Simulation summary

With vdW-DF2, we obtain for Zn4S3O (space group Cm, #8) a cell volume per atom of 19.7 A^3/atom.
Calculations on Si2GeO6 (space group C222, #21) (ε_biax = +2% in the (001) plane) with PBEsol yield an electron effective mass of 0.53 mₑ.
Calculations on SnGeSi (space group Imma, #74) with PET-OMat-S (machine-learned potential) yield a ΔEf of 0.12 eV/atom.
Calculations on orthorhombic CsPbBr3 (space group Pnma) with PBE0@PBE yield a calculated minimum direct band gap of 4.504 eV.